The (031) face of diamminemagnesium chloride (Mg(NH₃)₂Cl₂) in #74 was studied in r2SCAN+rVV10, where its γ_surf equals 0.29 J/m².

Within r2SCAN+rVV10, Rb₂Na₄Co₂O₅ in #136 is found to have a magnetic moment of 0.00 μB/atom.

Within r²SCAN, CaGdO₂ in #166 is found to have a calculated band gap E_g of 0.00 eV.

Sc6O5 in C2/m was studied in r²SCAN, where its mass density equals 4.37 g/cm^3, its energy above the lowest-energy combination of other phases equals 72 meV atom⁻¹, its E_coh per atom equals 6.34 eV per atom and its Fermi-level density of states equals 0.47 per eV per atom.

The (101) surface of LiZnPS4 in I-4 was studied in r²SCAN, where its γ_surf equals 0.33 J/m².

the (100) Ga₄GeSb₂Se surface in #82 was studied in r²SCAN, where its γ_surf equals 0.66 J/m².

Co₃Al₂Si in #123 was studied in PBEsol, where its maximum magnetic moment on an individual atom equals 0.49 μ_B, its saturation magnetisation μ_0M_s equals 0.20 T, its abs((N_↑ − N_↓)/(N_↑ + N_↓)) at E_F equals 35 % and its min(E_non-FM) − E_FM equals 15 meV per magnetic atom.

Within PBEsol+DMFT at 600 K, monoclinic neodymium dititanate in #4 (remark: 4f levels left out) is found to have a percentage of magnetic-ion-derived states at the poorer edge of the DMFT gap E_g, reported as 0 if E_g is zero or set by a wide band of 0.00 %.

Sr₁₂Zn₂Co₆O₂₅ in #12 was studied in PET-OMat corrected by r2SCAN+U, by classical dynamics, where its average coefficient of linear thermal expansion between 300 K and 1200 K from MD simulations using a DFT-corrected machine-learning potential equals 20.2 ppm/°C.

the (011̄8) Al₂Zr₅N₃ surface in #166 was studied in r²SCAN, where its γ_surf equals 1.85 J/m².

Mn5FeCo6 in Cmmm was studied in r²SCAN, where its calculated bandgap of the N-filled structure equals 0.00 eV.

Within r²SCAN, Y₂CuSe in #166 is found to have a formation enthalpy of -1.06 eV per atom.